First-principles data

- AgIn₃Sb₂Se₂ (P4̄m2): HSE06 calculated smallest direct gap 0.168 eV
- AlGaTeSSe (Pc), +2.25% [100]/[010] shear strain: HSE06 calculated smallest direct gap 2.849 eV